Formula; Symmetry; Functional; Atomic volume [Å^3/atom]
monoclinic Pt₃SSe₅; Cm, #8; PBE+D3(BJ); 19.4
monoclinic HfSnS₄; P2/m, #10; rev-vdW-DF2; 22.6